formula; space group; case; method; remark; surface formation energy [J m⁻²]
Nb3WCN3; P3m1; (11-20)-oriented surface, 5.9 Å film; PBEsol; -; 3.32
Au2GaSb; I-42d; (110) surface, 8.0 Å film; HSE06; doubtful: it includes the strain energy of another functional's geometry; 0.42
Rb2Te5; C2/m; (001) surface, 10.2 Å film; PBEsol; -; 0.18
CaNiRuGe2; I-4m2; (1 0 0)-oriented surface, 8.0 Å film; vdW-DF-C09; doubtful: it includes the strain energy of another functional's geometry; 1.82
ScPt2In; P4/mmm; (1 1 0)-oriented surface, 7.3 Å film; r2SCAN+SOC; -; 0.96
Ta2VW3; P4/mmm; (1 1 0)-oriented surface, 8.9 Å film; r2SCAN+SOC; -; 3.04
CuNiO2; C2/m; (1 0 0)-oriented surface, 12.1 Å film; r2SCAN+SOC; doubtful; 1.32
MgPbSnS3; P3m1; (11-20) surface, 4.0 Å film; PET-OMat-S (machine-learned potential); -; 0.13
AuAsTe; C2/m; (1 0 0)-oriented surface, 17.7 Å film; MACE-MPA-0 (machine-learned potential); -; 0.12
ZrTiSi4; Pmma; (100) surface, 5.4 Å film; r2SCAN; -; 1.73
Mg2PdAl; P63/mmc; (0001)-oriented surface, 8.6 Å film; rev-vdW-DF2; doubtful: it includes the strain energy of another functional's geometry; 0.93
CsCl-type CaPd; Pm-3m; (1 1 0)-oriented surface, 12.3 Å film; HISS; doubtful: it includes the strain energy of another functional's geometry; 0.70